First-principles data

- CaKSb in P4/nmm, no. 129: PBE cell volume per atom 40 A^3/atom
- Ir5PV in P4/mmm, no. 123: r2SCAN mass density 17.59 g cm⁻³, E_hull (compound itself excluded from the hull) 39 meV/atom, cohesion energy 6.72 eV atom⁻¹, electronic DOS g(E_F) 0.37 per eV per atom
- MnNa2O6Te in P-31c, no. 163: r2SCAN calculated VBM–CBM gap 2.7 eV
- PbSn2IF5 in Cm: PBE E_form -2.0 eV atom⁻¹
- CoRh2Sn in I4/mmm, no. 139: r2SCAN E_form -0.3 eV atom⁻¹
- B2IrNi3Ta3 in Amm2, no. 38: PBE net magnetic moment μ 0.0 μB/atom
- Na2BrCl3 in C2/m: r2SCAN modulus of elasticity in shear 6.5 GPa, E-modulus 17 GPa
- Ba2MnO3 in C2/c: r2SCAN E_form -2.6 eV atom⁻¹
- scheelite-type SrMoO4 in I41/a: HSE06 calculated VBM–CBM gap 5.2 eV
- CoO4Re in Immm, no. 71: r2SCAN+U+rVV10 mass density 8.06 g cm⁻³
- As2K2Se6Zr in P-3, no. 147: HSE06 calculated direct band gap 2.30 eV
- BF5Sr in P2_1, no. 4: HSE06 calculated direct band gap 9.31 eV